According to rVV10, C4H5N3O5 (P-1) (-3.6% biaxial strain in the (001) plane, other dimensions held) has an E_strained − E_unstrained of 5.687 meV/atom and a mean biaxial stress (tension positive) of -3.007 GPa.
According to optPBE-vdW, InAl4N2P3 (R3m, rhombohedral) (+1% equibiaxial strain in (0001)) has an E_strained − E_unstrained of 2.063 meV/atom and a mean biaxial stress (tension positive) of 1.908 GPa.
At the MACE-MPA-0 (machine-learned potential) level, CdSn5Te6 (C2/m) (+3% biaxial strain in the (001) plane, other dimensions held) shows an E_strained − E_unstrained of 14.93 meV/atom and a mean biaxial stress (tension positive) of 2.379 GPa.
According to r²SCAN, ordered HgSe0.125Te0.875 (Pmm2, orthorhombic) (+2.4% equibiaxial strain in (001)) has an E_strained − E_unstrained of 3.960 meV/atom and a mean biaxial stress (tension positive) of 0.788 GPa.